DFT results

tetragonal (P42/nmc) ZrO2, clamped to the polar phase's (011) plane at -2% biaxial strain, in its own lowest orientation by DFT (PBEsol) (remark: the same calculation in r2SCAN+rVV10 missed its lab check) -> energy relative to the polar Pca21 film 9.6 meV per formula unit
Hf0.5Zr0.5O2 (polar orthorhombic Pca2₁) doped with Ba on 3.12% of the cation sublattice and charge-balanced by vacancies on 1.56% of O sites, -3% biaxial strain relative to the polar phase's (111) plane, lowest-energy orientation for this phase, one Zr16Hf15BaO63 SQS cell by HSE06 on r2SCAN+rVV10 geometries (remark: not checked against measurements) -> energy relative to the polar Pca21 film 0.0 meV per formula unit
vacancy-compensated Er-doped Hf0.5Zr0.5O2 in the antipolar Pbca structure, 6.25% Er on cation sites, 1.56% V_O on O sites, 0% biaxial strain relative to the polar phase's (111) plane, lowest-energy orientation for this phase, one Hf15Zr15Er2O63 SQS cell by DFT (r2SCAN) (remark: not checked against measurements) -> energy relative to the polar Pca21 film -9.7 meV per formula unit
vacancy-compensated Ga-doped ZrO2 in the antipolar Pbca structure, 6.25% Ga on cation sites, 1.56% V_O on O sites, -2% biaxial strain relative to the polar phase's (001) plane, lowest-energy orientation for this phase, one Zr30Ga2O63 SQS cell by DFT (PBEsol) (remark: not checked against measurements) -> energy relative to the polar Pca21 film -22.1 meV per formula unit
Hf0.5Zr0.5O2 (polar orthorhombic Pca2₁) doped with Ca on 6.25% of the cation sublattice and charge-balanced by vacancies on 3.12% of O sites, +2% biaxial strain relative to the polar phase's (001) plane, lowest-energy orientation for this phase, one Hf15Zr15Ca2O62 SQS cell by DFT (PBEsol) (remark: not checked against measurements) -> energy relative to the polar Pca21 film -16.9 meV per formula unit
vacancy-compensated Y-doped HfO2 in the antipolar Pbca structure, 6.25% Y on cation sites, 1.56% V_O on O sites, +1% biaxial strain relative to the polar phase's (111) plane, lowest-energy orientation for this phase, one Hf30Y2O63 SQS cell by DFT (r2SCAN) (remark: not checked against measurements) -> energy relative to the polar Pca21 film -10.3 meV per formula unit